Calculated properties

MgCdSnGeO6 [R3], (0001) in-plane biaxial strain of -3% by vdW-DF-cx → V/N 11.0 Å3/atom
GaAlN2O8 [C2] by SevenNet-l3i5 (machine-learned potential) → V/N 11.3 Å3/atom
SrHgPBr [Pmm2] by MACE-MPA-0+D3(BJ) (machine-learned potential) → minimum optical phonon frequency ω_min at the Γ point (imaginary modes negative) 38.67 cm-1
Zr6CN3 [R3], uniaxially strained by +2.25% along [0001], zero transverse strain by PBE → average nearest-neighbor distance ⟨dNN⟩ 2.295 Å, minimum first-shell distance around Zr 2.289 Å, first-shell Zr bond distance (max.) 2.341 Å
Cu2SnAg [P-6m2] by PET-OMat-S (machine-learned potential) → V/N 18.3 Å3/atom
Hg2Cd2S3Se [P3m1] by WC → V/N 26.0 Å3/atom
Sn6O [P-31m], at 2 GPa by SevenNet-0 (machine-learned potential) → V/N 22.7 Å3/atom
CrB-type CuZr, (100) in-plane biaxial strain of +3% by r²SCAN → V/N 17.9 Å3/atom